DFT results

In the lab, SbAsS3 (P21/c) shows a density of 4.02 g/cm³ (getchellite, from X-ray cell).
Task: estimate the r2SCAN result for SbAsS3 (P21/c).
Answer: density 3.57 g/cm³, energy above competing phases 17 meV/atom and cohesive energy 3.07 eV/atom